First-principles data

Task: estimate the DFT (PBEsol) result for an I atom occupying a S lattice site in MgHgS2 in R-3m, rhombohedral (1 in 14).
Answer: theoretical maximum bandgap in the neighbourhood of the Fermi energy 0.950 eV and theoretical energy gap between occupied and unoccupied states 0.000 eV

Q: What does DFT (r2SCAN) give for P substituting for Sn (site 2 of 4) in Sn2GeSi2 in P1 (1 in 12)?
A: The theoretical maximum bandgap in the neighbourhood of the Fermi energy is 0.261 eV and the theoretical energy gap between occupied and unoccupied states is 0.000 eV.